Simulation summary

* CuPt$_{14}$Ge (12$\bar{2}$) [No. 10]: r²SCAN surface energy 1.60 J m-2
* Al$_{4}$Ni$_{3}$O$_{9}$ (001) [No. 2]: r²SCAN surface energy 0.97 J m-2
* GaIn$_{2}$N$_{3}$ (010) [No. 8]: r²SCAN surface energy 1.66 J m-2
* MoTe2 [P-62c], (0001) surface: r²SCAN+rVV10 surface energy 0.15 J m-2
* SiSe$_{2}$ (211) [No. 217]: r²SCAN (remark: may be polar) surface energy 0.41 J m-2
* AcSr$_{4}$AsSe$_{4}$ (103) [No. 11]: r²SCAN+rVV10 surface energy 0.55 J m-2
* WO$_{2}$ (221) [No. 136]: r²SCAN+U surface energy 1.73 J m-2
* V$_{2}$O$_{5}$ (001) [No. 85]: r²SCAN surface energy 0.14 J m-2
* PbGa$_{3}$CdNi$_{4}$ (001) [No. 129], no spin: GGA-PBEsol surface energy 0.37 J m-2
* Ni$_{9}$BC$_{4}$N (0001) [No. 156]: r²SCAN (remark: perhaps lowered by a distortion) surface energy 0.06 J m-2
* La7YO12 [C2/c], (101) surface: r²SCAN surface energy 0.94 J m-2
* AcSi2 [I41/amd], (105) surface: r²SCAN+rVV10 surface energy 0.89 J m-2
* defect chalcopyrite Ga$_{2}$HgS$_{4}$ (102): r²SCAN+rVV10 surface energy 0.66 J m-2
* W$_{7}$Sc$_{2}$ (001) [No. 139]: r²SCAN+rVV10 surface energy 1.00 J m-2
* NbTiO$_{3}$ (11$\bar{2}$0) [No. 148]: r²SCAN surface energy 1.43 J m-2
* Ga$_{2}$Ir$_{5}$Ca$_{2}$ (01$\bar{1}$8) [No. 166]: r²SCAN surface energy 1.72 J m-2